Simulation summary

With r2SCAN shifted to the HSE06 gap, we obtain for Rh3TlSnS2 (space group R-3m) a refractive index n (λ → ∞) of 5.67, an optical permittivity ε_opt of 32.1, an index of refraction at 589 nm of 2.84, a birefringence Δn at long wavelengths of 1.497, a birefringence at 589 nm of 1.025 and a threshold energy for direct absorption of 1 per micrometer of 0.47 eV.

Calculations on Zn3CuSe4 (space group P-43m) with r2SCAN yield a G of 21.5 GPa, a Young's modulus E of 58.2 GPa, a Poisson's ratio of 0.35, a density ρ of 5.41 g/cm^3, a bulk modulus of 65.9 GPa and an elastic anisotropy (universal index) of 1.0.

Calculations on Ga16Co3Er4 (space group P4/mmm) with r2SCAN yield a Fermi-level density of states of 0.16 per eV per atom.

With r2SCAN, we obtain for C32H30Cl2N6Pd (space group C2) a r²SCAN bandgap excluding SOC of 3.25 eV.

Calculations on MoZnMg2O6 (space group R3) with HSE06 yield a theoretical minimum direct energy gap of 3.78 eV and a theoretical SOC-corrected band gap of 3.74 eV.

With r2SCAN, we obtain for Ga7InMg3 (space group Cmcm) a Fermi-level density of states of 0.29 per eV per atom.

Calculations on AlCu2SrSe4 (space group I-42m) with r2SCAN yield an ω_p of 1.93 eV, a root-mean-square Fermi velocity of 2.55 ×10⁵ m/s, a λ × ρ_0 of 38.0 ×10⁻¹⁶ Ω m², a minimum plasma frequency of 1.59 eV, a largest intraband plasma frequency of 2.08 eV and a product of resistivity and electron mean free path along the most favourable axis of 33.0 ×10⁻¹⁶ Ω m².

Calculations on AuTi3N2 (space group P63/mmc) with r2SCAN yield an ω_p of 4.09 eV, a root-mean-square Fermi velocity of 3.47 ×10⁵ m/s, a λ × ρ_0 of 11.1 ×10⁻¹⁶ Ω m², a minimum plasma frequency of 3.98 eV, a largest intraband plasma frequency of 4.15 eV and a product of resistivity and electron mean free path along the most favourable axis of 10.9 ×10⁻¹⁶ Ω m².

With r2SCAN+U+rVV10, we obtain for WV2Br12 (space group C2/m) an energy above the convex hull of 1 meV atom⁻¹ and a density ρ of 4.84 g/cm^3.

With HSE06, we obtain for ScRbGeS4 (space group P21/m) a theoretical electronic band gap of 2.7 eV.

With HSE06, we obtain for C11H10BrF3N2O3S (space group P-1) a theoretical electronic band gap of 5.0 eV.

With r2SCAN, we obtain for In3Ir2Ca2 (space group C2/m) a CIELAB lightness L* of 74, a CIE a* of 4, a CIE 1976 b* coordinate of 2 and a C*_ab of 4.